r2SCAN+rVV10 run on ScPt2In2 (Pmmn) finished: ΔEf = -0.87 eV atom⁻¹
r²SCAN run on intermetallic Fe2Co5Be (Pbam, no. 55) finished: ΔEf = -0.05 eV atom⁻¹
r²SCAN run on LiMg6RhBe8Si16P32 (P1), no spin finished: ΔEf = -0.40 eV atom⁻¹
r²SCAN run on Hf14Al28C35Cl (R3), no spin finished: ΔEf = -0.47 eV atom⁻¹
r²SCAN run on tetragonal Nb4N3 finished: ΔEf = -1.14 eV atom⁻¹
r²SCAN run on NaYI4 (sodium yttrium iodide) (P2/c, no. 13) finished: ΔEf = -1.59 eV atom⁻¹
r²SCAN run on In24PaV7O56 (indium protactinium vanadium oxide) (Fmm2, no. 42) finished: ΔEf = -2.04 eV atom⁻¹
r²SCAN run on SrSe3 (strontium selenide) (P-42_1m, no. 113) finished: ΔEf = -1.14 eV atom⁻¹